Computed values

PBE0-D3(BJ) predicts that the gas-phase reaction BiH2(SiMe3) → BiH2 + SiMe3 has a Bi-Si distance to the leaving ligand in the reactant of 2.669 Å, a total Wiberg-Mayer bond order to the leaving ligand of 0.93, a relaxed force constant of the bond that breaks of 119 N/m, a Bader charge on the leaving ligand in the reactant of 0.12 e and an electronic dissociation energy to unrelaxed fragments of 240 kJ/mol.

PBE0-D3(BJ) predicts that the gas-phase reaction Bi(SiMe3)3 → Bi(SiMe3)2 + SiMe3 has a Bi-Si distance to the leaving ligand in the reactant of 2.651 Å, a total Wiberg-Mayer bond order to the leaving ligand of 0.93, a relaxed force constant of the bond that breaks of 120 N/m, a Bader charge on the leaving ligand in the reactant of 0.10 e and an electronic dissociation energy to unrelaxed fragments of 255 kJ/mol.